First-principles data

Calculations on Ti<sub>5</sub>Co<sub>3</sub> (space group #123) (pressure: 3 GPa) with DFT (r2SCAN) yield a magnetization M of 0.2 μ_B/atom.
With DFT (LDA), we obtain for MgMn<sub>2</sub>HgSTe<sub>3</sub> (space group #6) (remark: not the ground state) a computed band-gap energy of 0.0 eV.
With DFT-PBEsol, we obtain for Cs<sub>2</sub>CrClBr<sub>5</sub> (space group #107) ((001) in-plane biaxial strain of +2.4%, no out-of-plane cell relaxation) a magnetization M of 0.2 μ_B/atom.
With DFT-PBEsol, we obtain for ZrCoNiZn (space group #22) (biaxially strained by -1.5% in the (110) plane) (remark: doubtful: it relaxed to a cell whose proportions differ from the given one's by over 8%) a computed band-gap energy of 0.0 eV.
With vdW-DF-C09, we obtain for KNaTa<sub>2</sub>O<sub>6</sub> (space group #38) (remark: doubtful) a directionally averaged hole effective mass (harmonic mean) of 1.483 mₑ.
With DFT (LDA), we obtain for CrTl (space group #227) a computed band-gap energy of 0.0 eV.
When unstrained ZrMo2 (C15 Laves, Fd-3m) is measured, the shear modulus is 66.1 GPa (polycrystal, sample with 5% Mo, corrected for porosity, ultrasonic pulse-echo). Calculations on ZrMo<sub>2</sub> (space group #227) (cell parameters taken from ZrCo<sub>2</sub>) with MACE-MPA-0 (machine-learned potential) yield a G<sub>H</sub> of 104.3 GPa, a VRH-averaged elastic modulus E of 289.4 GPa, an elastic modulus C<sub>11</sub> of 531.3 GPa, an elastic modulus C<sub>12</sub> of 375.0 GPa, an elastic modulus C<sub>44</sub> of 126.6 GPa and a ν<sub>VRH</sub> of 0.387.
With rSCAN, we obtain for RbHg<sub>2</sub>GaTe<sub>4</sub> (space group #23) (cell parameters taken from RbHg<sub>2</sub>InTe<sub>4</sub>) a computed band-gap energy of 1.4 eV.
Calculations on TaPd<sub>6</sub>Al (space group #123) with revTPSS yield a computed band-gap energy of 0.0 eV.
With DFT-PBEsol, we obtain for Ni<sub>3</sub>Te<sub>4</sub> (space group #166) (pressure: 5 GPa) a computed band-gap energy of 0.0 eV.
When PbTe (halite, Fm-3m) is measured, the electron mass is 0.21 m_e (density-of-states). Calculations on zinc-blende PbTe (space group F-43m) with r2SCAN+D3(BJ) yield a conduction-band effective mass of 0.47 mₑ.
With DFT-PBEsol, we obtain for Nb<sub>2</sub>Ti<sub>4</sub>Mo<sub>3</sub> (space group #164) an atomic volume of 16 Å^3/atom.